Simulation summary

When Y4AuSe3 (#65) is calculated with r²SCAN, the plasma frequency is 2.95 eV, the rms electron group velocity at EF is 3.75 ×10⁵ m/s, the ρ·λ is 23.7 ×10⁻¹⁶ Ω m², the ωp,min is 2.59 eV, the largest intraband plasma frequency is 3.13 eV and the ρλ along the most favorable axis is 21.4 ×10⁻¹⁶ Ω m².

We ran r²SCAN on PdPt6Sb (#123) and found that its plasma frequency is 4.25 eV, its rms electron group velocity at EF is 3.08 ×10⁵ m/s, its ρ·λ is 9.23 ×10⁻¹⁶ Ω m², its ωp,min is 4.11 eV, its largest intraband plasma frequency is 4.31 eV and its ρλ along the most favorable axis is 9.13 ×10⁻¹⁶ Ω m².

We ran r²SCAN on GdAuAl4Ge2 (R-3m) and found that its plasma frequency is 3.69 eV, its rms electron group velocity at EF is 7.38 ×10⁵ m/s, its ρ·λ is 27.5 ×10⁻¹⁶ Ω m², its ωp,min is 1.81 eV, its largest intraband plasma frequency is 4.34 eV and its ρλ along the most favorable axis is 20.0 ×10⁻¹⁶ Ω m².

We ran r²SCAN on VNi2Pt5 (#55) and found that its plasma frequency is 3.70 eV, its rms electron group velocity at EF is 2.74 ×10⁵ m/s, its ρ·λ is 11.9 ×10⁻¹⁶ Ω m², its ωp,min is 2.87 eV, its largest intraband plasma frequency is 4.48 eV and its ρλ along the most favorable axis is 9.06 ×10⁻¹⁶ Ω m².

We ran r2SCAN+rVV10 on Y2BiSb (R-3m) and found that its plasma frequency is 2.22 eV, its rms electron group velocity at EF is 7.04 ×10⁵ m/s, its ρ·λ is 71.6 ×10⁻¹⁶ Ω m², its ωp,min is 2.21 eV, its largest intraband plasma frequency is 2.22 eV and its ρλ along the most favorable axis is 71.5 ×10⁻¹⁶ Ω m².

We ran r²SCAN on Cu3Sb (tricopper antimonide) (#194) and found that its plasma frequency is 5.08 eV, its rms electron group velocity at EF is 7.91 ×10⁵ m/s, its ρ·λ is 15.5 ×10⁻¹⁶ Ω m², its ωp,min is 4.88 eV, its largest intraband plasma frequency is 5.47 eV and its ρλ along the most favorable axis is 13.8 ×10⁻¹⁶ Ω m².

When LiTa3B8 (P6/mmm) is calculated with r²SCAN, the plasma frequency is 5.80 eV, the rms electron group velocity at EF is 7.65 ×10⁵ m/s, the ρ·λ is 11.7 ×10⁻¹⁶ Ω m², the ωp,min is 2.37 eV, the largest intraband plasma frequency is 6.90 eV and the ρλ along the most favorable axis is 8.35 ×10⁻¹⁶ Ω m².

We ran r²SCAN on SrMg2PtIn (I4mm) and found that its plasma frequency is 5.58 eV, its rms electron group velocity at EF is 7.51 ×10⁵ m/s, its ρ·λ is 12.6 ×10⁻¹⁶ Ω m², its ωp,min is 5.44 eV, its largest intraband plasma frequency is 5.84 eV and its ρλ along the most favorable axis is 12.6 ×10⁻¹⁶ Ω m².

We ran r²SCAN on RuAuAl2 (P4/mmm) and found that its plasma frequency is 5.58 eV, its rms electron group velocity at EF is 8.14 ×10⁵ m/s, its ρ·λ is 14.3 ×10⁻¹⁶ Ω m², its ωp,min is 3.78 eV, its largest intraband plasma frequency is 6.29 eV and its ρλ along the most favorable axis is 11.6 ×10⁻¹⁶ Ω m².

When Pt5Ge2 (#123) is calculated with r²SCAN, the plasma frequency is 2.42 eV, the rms electron group velocity at EF is 5.34 ×10⁵ m/s, the ρ·λ is 45.9 ×10⁻¹⁶ Ω m², the ωp,min is 2.41 eV, the largest intraband plasma frequency is 2.43 eV and the ρλ along the most favorable axis is 43.0 ×10⁻¹⁶ Ω m².

When La5Ge3F (#140) is calculated with r²SCAN, the plasma frequency is 1.67 eV, the rms electron group velocity at EF is 2.01 ×10⁵ m/s, the ρ·λ is 39.3 ×10⁻¹⁶ Ω m², the ωp,min is 1.32 eV, the largest intraband plasma frequency is 1.82 eV and the ρλ along the most favorable axis is 33.5 ×10⁻¹⁶ Ω m².

When BaAu2In (#166) is calculated with r²SCAN, the plasma frequency is 5.40 eV, the rms electron group velocity at EF is 7.97 ×10⁵ m/s, the ρ·λ is 15.1 ×10⁻¹⁶ Ω m², the ωp,min is 2.53 eV, the largest intraband plasma frequency is 6.37 eV and the ρλ along the most favorable axis is 11.3 ×10⁻¹⁶ Ω m².

We ran r²SCAN on SrFe3Ge2 (P63/mmc) and found that its plasma frequency is 4.24 eV, its rms electron group velocity at EF is 4.79 ×10⁵ m/s, its ρ·λ is 14.4 ×10⁻¹⁶ Ω m², its ωp,min is 1.51 eV, its largest intraband plasma frequency is 5.08 eV and its ρλ along the most favorable axis is 10.2 ×10⁻¹⁶ Ω m².

When Pt2Cu9Au (#123) is calculated with r²SCAN, the plasma frequency is 6.20 eV, the rms electron group velocity at EF is 8.37 ×10⁵ m/s, the ρ·λ is 11.3 ×10⁻¹⁶ Ω m², the ωp,min is 6.11 eV, the largest intraband plasma frequency is 6.25 eV and the ρλ along the most favorable axis is 11.1 ×10⁻¹⁶ Ω m².

When Zr2V3Ni (#194) is calculated with r²SCAN, the plasma frequency is 2.50 eV, the rms electron group velocity at EF is 2.24 ×10⁵ m/s, the ρ·λ is 18.9 ×10⁻¹⁶ Ω m², the ωp,min is 2.11 eV, the largest intraband plasma frequency is 3.12 eV and the ρλ along the most favorable axis is 12.5 ×10⁻¹⁶ Ω m².

We ran r²SCAN on Cr3Se2S2 (C2/m) and found that its plasma frequency is 1.57 eV, its rms electron group velocity at EF is 3.02 ×10⁵ m/s, its ρ·λ is 67.0 ×10⁻¹⁶ Ω m², its ωp,min is 1.10 eV, its largest intraband plasma frequency is 1.78 eV and its ρλ along the most favorable axis is 54.1 ×10⁻¹⁶ Ω m².